Task: estimate the AMSET without the carriers' screening of phonons (r²SCAN's bands fitted to HSE06's, with spin-orbit coupling) result for orthorhombic CuAlSeS (I212121, #24).
Answer: relative contribution of polar optical phonons to hole scattering in the pure crystal at 600 K 98 %, best-to-worst-axis S²σ ratio at 600 K from AMSET, at the hole concentration that maximises the best-axis S²σ 1.5, p-type PF_max (AMSET, best axis, 600 K) 23.8 μW/(cm K²), AMSET electrical conductivity at 600 K for a hole concentration of 10¹⁹ cm⁻³ 11 S/cm and AMSET-calculated mobility at 600 K for a hole concentration of 10¹⁹ cm⁻³ 7 cm² V⁻¹ s⁻¹

Task: estimate the r²SCAN's bands fitted to HSE06's (with spin-orbit coupling) result for tetragonal ZrOTe (P4/nmm, #129).
Answer: SOC-included HSE06 gap of the input bands 1.03 eV

Q: What does r2SCAN meta-GGA give for KSnAs (P63mc) (carriers: holes, per-atom: 0.1)?
A: The r2SCAN Tc for p-type doping of 0.1 holes per atom is 1.2 K, the Tc (anisotropic, r2SCAN, 0.1 holes/atom) is 1.3 K, the λ (r2SCAN, 0.1 holes/atom) is 0.52 and the Allen–Dynes log-average phonon frequency (0.1 holes/atom, r2SCAN) is 8.1 meV.

Q: What does r²SCAN+rVV10 give for an orthorhombic Li2Tl2GeTe4(010) slab (Ibam, #72)?
A: The surface energy γ is 0.23 J/m2.

Q: What does r²SCAN, from the optical spectrum give for tetragonal Nd2Pd2Ag (P4/mbm, #127)?
A: The conduction-electron plasma energy is 3.51 eV.

Task: estimate the optB86b-vdW result for tetragonal YAgSb2 (P4/nmm, #129).
Answer: formation energy per atom -0.65 eV per atom

Q: What does r2SCAN meta-GGA give for hexagonal YPt2In (P63/mmc, #194)?
A: The volume per atom is 20.2 A^3/atom.

Task: estimate the r²SCANh result for orthorhombic MgHg2Te3 (Imm2, #44).
Answer: formation energy per atom -0.52 eV per atom

Q: What does r²SCAN+rVV10 give for trigonal Ti3TeS5 (P3m1, #156)?
A: The volume per atom is 20.6 A^3/atom.

Task: estimate the Meep, on r²SCAN result for orthorhombic BaAgIn4 (Cmcm, #63).
Answer: dense L/S contrast of the mask 94.1 % and two-pitch best-focus delta of the mask 18.1 nm

Q: What does isotropic Eliashberg theory in r²SCAN give for hexagonal CaNi4In6 (P-6m2, #187) (spin-orbit: if heavy)?
A: The superconducting critical temperature Tc from the isotropic Eliashberg equations is 0.0 K.

Task: estimate the strained cells' levels (r²SCAN, without spin-orbit coupling) result for orthorhombic Ca3HgO4 (Pmmn, #59).
Answer: hole deformation potential Ξh 0.4 eV